Simulation summary

At the LDA level, cubic RuIr3 [Pm-3m] (remark: doubtful: it includes the strain energy of another functional's geometry) shows a formation energy per atom of -0.02 eV per atom. At the HSE06 level, trigonal Hf3MoAl2 [P-3m1] (remark: doubtful: it includes the strain energy of another functional's geometry) shows a formation energy per atom of -0.40 eV per atom. At the PBEsol level, Hf2TiS3Se3 [R3] (remark: doubtful: it includes the strain energy of another functional's geometry) shows a formation energy per atom of -1.44 eV per atom. According to r2SCAN+rVV10, tetragonal SrIrGe3 [I4mm] has a formation energy per atom of -0.59 eV per atom. According to r2SCAN, tetragonal Y4RuCo [I422] has a formation energy per atom of -0.15 eV per atom. At the r2SCAN-L level, orthorhombic TaSi [Pnma] shows a formation energy per atom of -0.32 eV per atom. At the PBEsol level, triclinic GaB4As2P2Sb [P1] shows a formation energy per atom of -0.06 eV per atom. According to MACE-MPA-0 (machine-learned potential), Ti3Mn [Immm] has a formation energy per atom of -0.17 eV per atom. According to HSE06, SrCuGa3 [I4mm] has a formation energy per atom of -0.39 eV per atom. According to PBEsol, kesterite-type Cu2ZnGeSe4 has a formation energy per atom of -0.34 eV per atom. At the SCAN level, trigonal GeSe2 [P3121] (remark: doubtful: it includes the strain energy of another functional's geometry) shows a formation energy per atom of -0.18 eV per atom. In the lab, GeSe2 (phase not stated) shows a formation enthalpy of -93.2 kJ/mol (single crystal, 298.15 K, mean of two discrepant calorimetric methods, uncertainty 12 kJ/mol, fluorine combustion). According to LDA, rhombohedral Al2B4N5P [R3] has a formation energy per atom of -1.06 eV per atom. At the HSE06 level, ReAlPb [I4mm] shows a formation energy per atom of 0.28 eV per atom. At the SCAN level, tetragonal YAuZnAl2 [I4mm] (remark: doubtful: it includes the strain energy of another functional's geometry) shows a formation energy per atom of -0.80 eV per atom. At the LDA level, Pt2AgB [P-3m1] shows a formation energy per atom of -0.10 eV per atom. At the PET-OMAD-S+D3(BJ) (machine-learned potential) level, half-Heusler TiIrSb shows a formation energy per atom of -0.77 eV per atom. According to r2SCAN, orthorhombic ZrTi3 [Cmcm] has a formation energy per atom of 0.05 eV per atom. At the HSE06 level, Hf2ZrTi3Nb3Ga3 [Cmm2] shows a formation energy per atom of -0.26 eV per atom. At the r2SCAN+D3(BJ) level, monoclinic Sr2ZnCd3Al2Si2 [C2] shows a formation energy per atom of -0.30 eV per atom. According to PBEsol, trigonal Ba3O2Se [P-3m1] has a formation energy per atom of -2.35 eV per atom. According to LDA, double perovskite Ba2ScSbO6 (remark: doubtful: it includes the strain energy of another functional's geometry) has a formation energy per atom of -3.05 eV per atom. At the MACE-MPA-0 (machine-learned potential) level, tetragonal Cs2HgTe2 [I4/mmm] (remark: doubtful: it relaxed to a cell whose proportions differ from the given one's by over 8%) shows a formation energy per atom of -0.82 eV per atom. According to rMS-RPBEl, C40 TiSi2 [P6222] has a formation energy per atom of -0.51 eV per atom. In experiments on TiSi2 (orthorhombic, Fddd), the formation enthalpy is -42.9 kcal/mol. According to SCAN, tetragonal LaTi2Ga4 [I4/mmm] (remark: doubtful: it includes the strain energy of another functional's geometry) has a formation energy per atom of -0.57 eV per atom. At the optB88-vdW level, hexagonal Mg4IrAuIn2 [P-6m2] (remark: doubtful: it includes the strain energy of another functional's geometry) shows a formation energy per atom of -0.35 eV per atom. At the r2SCAN level, trigonal PbAl2ZrO6 [P-3m1] shows a formation energy per atom of -2.79 eV per atom. According to LDA, rhombohedral NaSnP [R3m] has a formation energy per atom of -0.29 eV per atom. According to MACE-MPA-0 (machine-learned potential), tetragonal Al3BN2P2 [P-4m2] has a formation energy per atom of -0.79 eV per atom. At the LDA level, BaSc2Zn2 [Cmmm] (remark: doubtful: it includes the strain energy of another functional's geometry) shows a formation energy per atom of -0.06 eV per atom. At the r2SCAN level, tetragonal Ta4BN [I-4m2] shows a formation energy per atom of -0.58 eV per atom. According to optB88-vdW, tetragonal CaHf2Ir2 [I4/mmm] has a formation energy per atom of -0.86 eV per atom. At the HSE06 level, tetragonal CdVPd2 [P4/mmm] shows a formation energy per atom of -0.33 eV per atom.